Computed values

Task: estimate the r²SCAN result for the (011) surface of orthorhombic NiGe (Pnma) (ending in Ge over Ni).
Answer: surface formation energy 1.32 J/m²

Q: What does r²SCAN give for Ge2TeS (10-1) (P2_1/m, No. 11) (outermost layer Te, subsurface Ge)?
A: The surface formation energy is 0.20 J/m².

Q: What does r²SCAN give for the (100) surface plane of PZT 25/75 (Pb4ZrTi3O12) (I4mm, No. 107) (outermost layer a half-occupied layer of Pb4O4, subsurface ZrTi3O8)?
A: The surface formation energy is 0.81 J/m².

Task: estimate the r²SCAN result for the (100) surface of NbPtB (Cmcm) (ending in NbPtB over NbPtB).
Answer: surface formation energy 2.98 J/m²